DFT results

HSE06 hybrid DFT run on Ge on Sn's site beside a vacancy of S in free-standing monolayer 1T-SnS2 (remark: not checked against measurements) finished: binding energy of the complex (energy released on pairing) for neutral pair from neutral constituents = 0.42 eV